Calculated properties

Q: What does DFT (LDA) give for TiC (titanium carbide) (Fm-3m) (fixed HfC cell)?
A: The average nearest-neighbor distance ⟨d_NN⟩ is 2.289 Å and the average distance from the Ti site to its 6 nearest neighbors is 2.289 Å.

Task: estimate the DFT (PBE) result for ordered Sn0.125Si0.875 (Pm) (biaxially strained by -1.5% in the (001) plane, cell otherwise fixed).
Answer: average nearest-neighbor distance ⟨d_NN⟩ 2.371 Å, shortest Sn–X distance (X in the first shell) 2.525 Å and longest Sn–X distance (X = first-shell neighbor) 2.569 Å

Task: estimate the DFT (r2SCAN) result for ordered Hg0.5Zn0.5Te (R-3m) (fixed PbZnTe2 cell).
Answer: average nearest-neighbor distance ⟨d_NN⟩ 3.011 Å and average distance from the Hg site to its 6 nearest neighbors 3.187 Å

Task: estimate the DFT (PBE) result for Mn2Co2N (Cmmm) (+1.5% strain along the [100] axis, no transverse cell relaxation).
Answer: average nearest-neighbor distance ⟨d_NN⟩ 1.920 Å, shortest N–X distance (X in the first shell) 1.884 Å and longest N–X distance (X = first-shell neighbor) 1.974 Å

Task: estimate the DFT (PBE) result for MnFeB8 (P2/m) (shear strain of +0.75% between the [100] and [010] directions).
Answer: average nearest-neighbor distance ⟨d_NN⟩ 1.768 Å, shortest B–X distance (X in the first shell) 1.706 Å and longest B–X distance (X = first-shell neighbor) 2.147 Å

Task: estimate the DFT (PBEsol) result for mohite (dicopper tin trisulfide) (-3.6% strain along the [010] axis, no transverse cell relaxation).
Answer: average nearest-neighbor distance ⟨d_NN⟩ 2.267 Å, shortest Sn–X distance (X in the first shell) 2.389 Å and longest Sn–X distance (X = first-shell neighbor) 2.496 Å

Task: estimate the DFT (PBE) result for a 2D slab of TiTe2 (titanium ditelluride).
Answer: average nearest-neighbor distance ⟨d_NN⟩ 2.781 Å, geometric thickness (center to center of the outermost atoms) 3.491 Å, a 3.750 Å and average distance from the Te site to its 3 nearest neighbors 2.781 Å

Task: estimate the DFT (PBE) result for MnS (manganese sulfide) (R-3m) (+1.6% strain along the [0001] axis, no transverse cell relaxation).
Answer: average nearest-neighbor distance ⟨d_NN⟩ 2.579 Å, shortest Mn–X distance (X in the first shell) 2.579 Å and longest Mn–X distance (X = first-shell neighbor) 2.579 Å